Simulation summary

tetragonal Al$_2$RaSe$_4$ [I422] by HSEsol => formation energy -1.45 eV/atom
2H-WSe$_2$ [P6$_3$/mmc] by hybrid DFT (HSE06) => calculated VBM–CBM gap 1.50 eV; vs observed: band gap = 1.2 eV (indirect)
hexagonal Ni$_2$CrMoP$_4$ [P-6m2] by DFT (r2SCAN) => formation energy -0.53 eV/atom
tetragonal CoCuYSrO$_5$ [P4mm] by DFT (r2SCAN) => calculated smallest direct gap 0.72 eV
trigonal K$_3$Nb$_3$O$_{12}$B$_2$ [P31m] by hybrid DFT (HSE06) => calculated smallest direct gap 4.22 eV, mass per unit volume 3.82 g/cc, energy relative to the most stable decomposition products -12 meV atom⁻¹
orthorhombic EuSO$_4$ [Pnma] by DFT (PBEsol) => f-electron excitation energy to the unoccupied bands in the Hubbard-I approximation 3.9 eV
ReS2Br8 [C2/m] by r2SCAN+rVV10 => mass per unit volume 4.72 g/cc, energy relative to the most stable decomposition products 93 meV atom⁻¹, cohesive energy 2.50 eV/atom
Sc4Pt6Al7 [Im-3m] by DFT (PBE) => calculated VBM–CBM gap 0.00 eV
tetragonal ZnPb$_2$F$_6$ [I4/mmm] by DFT (r2SCAN) => formation energy -2.56 eV/atom
Zr5Te3 [P63/mcm] by DFT (r2SCAN) => calculated VBM–CBM gap 0.00 eV
tetragonal NiCuRb$_2$F$_6$ [P4/mbm] by r2SCAN+U => mass per unit volume 4.92 g/cc
ZnFeF4 [Cmmm], start: HSE06 by spin-polarised G0W0@HSE06 (with PBE+U's spin-orbit coupling added) => SOC-corrected G₀W₀ bandgap (HSE06 starting point) 4.78 eV, conduction band edge spin splitting (HSE06+G0W0 with SOC) 0.00 eV, separation between the CBM and the lowest empty d state in spin-orbit-corrected one-shot GW starting from HSE06 2.33 eV
monoclinic Ti$_3$Sr$_2$O$_8$ [C2/m] by the RPA on formation and cohesion (on PBEsol's orbitals) (remark: from hcp Ti) => compound formation energy from RPA total energies -3.25 eV/atom
CuNiF5 [P-1] by r2SCAN+U => maximum local magnetic moment 1.64 μ_B, net magnetization 0.00 T, FM stabilisation energy against the most favourable competing order -91 meV per magnetic atom
cubic SnCo$_2$Li [Fm-3m], double counting: fixed, kelvin: 600 by PBEsol+DMFT at 600 K with a fixed double counting, paramagnetic => charge gap of the paramagnetic DMFT solution 0.0 eV, DMFT mass enhancement 1/Z 1.8, DMFT electronic specific heat coefficient per formula unit 9.0 mJ/(mol K²), largest PM-state long-lived site magnetic moment along one axis calculated with DMFT 0.3 μ_B, largest equal-time local moment along one axis in DMFT 1.44 μ_B
monoclinic Mn$_2$Ba$_2$O$_5$ [C2] by DFT (r2SCAN) => formation energy -2.56 eV/atom
cubic TiTl$_2$Cl$_6$ [Fm-3m] by DFT (PBE) => cell volume per atom 28.4 Å3/atom
orthorhombic AlSc$_3$C$_4$ [Immm] by DFT (r2SCAN) => cell volume per atom 11.6 Å3/atom
trigonal Rh$_2$NiHf$_3$As$_3$ [P3m1] by DFT (r2SCAN) => formation energy -0.91 eV/atom
rhombohedral Pt$_3$Ca$_2$Li [R-3m] by rev-vdW-DF2 => calculated VBM–CBM gap 0.00 eV
Gd2PdN2 [I4/mmm] by DFT (r2SCAN) => mass per unit volume 9.55 g/cc, energy relative to the most stable decomposition products -29 meV atom⁻¹, cohesive energy 5.80 eV/atom, density of states at the Fermi energy 0.03 per eV per atom
orthorhombic CaTlI$_3$ [Cmcm], gap: HSE06, wavelength: 589, thickness: 500 by r2SCAN+rVV10 => calculated Kane parameter E$_p$ for the transition across the lowest direct bandgap 0.54 eV
orthorhombic PtMgSi [Pnma] by DFT (r2SCAN) => cell volume per atom 16.0 Å3/atom
CeIrPb [P-62m] by DFT (r2SCAN) => shear modulus μ 41.6 GPa, Young's modulus E 110 GPa